First-principles data

compound	symmetry	system	theory	remark	magnetization M [μ_B/atom]
LiLaRu2O6	#123	at 5 GPa	DFT (PBE)	doubtful	0.10